Simulation summary

When VSi₂ (Fddd, orthorhombic) is calculated with rSCAN, the density of electronic states g(E) within roughly 0.2 eV on either side of the Fermi level is 0.424 states/eV per atom.
We ran r2SCAN on ScIrPtSn (I-4m2) and found that its density of electronic states g(E) within roughly 0.2 eV on either side of the Fermi level is 0.210 states/eV per atom, its average v_F is 3.467 10⁵ m/s, its intraband plasma frequency ω_p (isotropic average) is 2.154 eV, its basal-plane Drude plasma energy ħω_p is 1.669 eV, its ħω_p,c is 2.890 eV and its ρ_0λ averaged over transport directions is 57.44 10⁻¹⁶ Ω m².